crystal; space group; system; theory; remark; result
Ge2SiC; Pmm2, #25; under 9 GPa; DFT-PBEsol; -; density of states N(E) averaged over approximately EF ± 0.2 eV 0.138 states/eV per atom
TiTaAl6 intermetallic; P4/mmm, #123; -; DFT (LDA); -; density of states N(E) averaged over approximately EF ± 0.2 eV 0.280 states/eV per atom
fluorite-type TiH2; -; -; WC; -; "density of states N(E) averaged over approximately EF ± 0.2 eV 0.583 states/eV per atom; average Fermi velocity 1.900 10⁵ m/s"
potassium copper chromium sulfide (K4CuCrS4); I222, #23; -; PW91; -; "density of states N(E) averaged over approximately EF ± 0.2 eV 0.502 states/eV per atom; spin polarisation in the vicinity of the Fermi level 100 %; highest spin moment of any atom 2.731 μ_B"
TiSnS3Se; -; 2D form, isotropic in-plane strain of +1%; r2SCAN+rVV10; -; density of states N(E) averaged over approximately EF ± 0.2 eV 0.167 states/eV per atom
strontium titanium ruthenium oxide (Sr2TiRuO6); I4/m, #87; -1.6% isotropic strain within the (001) plane; DFT-PBEsol; doubtful: the run may have ended in a false, metastable or unconverged electronic or spin state; "density of states N(E) averaged over approximately EF ± 0.2 eV 0.557 states/eV per atom; highest spin moment of any atom 0.000 μ_B"
scandium niobium zirconium chloride (ScNbZr2Cl6); Amm2, #38; under 1.5 GPa; rVV10; -; density of states N(E) averaged over approximately EF ± 0.2 eV 0.441 states/eV per atom
Zr3CN; R3c, #161; +2% isotropic strain within the (10-10) plane; DFT-PBE; -; "density of states N(E) averaged over approximately EF ± 0.2 eV 0.744 states/eV per atom; strain energy 11.00 meV/atom; mean in-plane stress σ∥ (positive = tensile) 5.874 GPa"
lithium zinc hydride (LiZnH2); P4/mmm, #123; in the AgZnH2 lattice; DFT (LDA); -; "density of states N(E) averaged over approximately EF ± 0.2 eV 0.201 states/eV per atom; average Fermi velocity 9.198 10⁵ m/s"
Fe3MnPtNi intermetallic; P4mm, #99; -; DFT-r2SCAN; -; "density of states N(E) averaged over approximately EF ± 0.2 eV 0.475 states/eV per atom; spin polarisation in the vicinity of the Fermi level -14.78 %; highest spin moment of any atom 3.103 μ_B"
ordered TiSi0.5Ge1.5; Cm, #8; in the Sn2SiGe3 lattice; SCAN; -; density of states N(E) averaged over approximately EF ± 0.2 eV 0.912 states/eV per atom
B2 AgY; -; -; rSCAN; -; "density of states N(E) averaged over approximately EF ± 0.2 eV 0.597 states/eV per atom; average Fermi velocity 5.972 10⁵ m/s"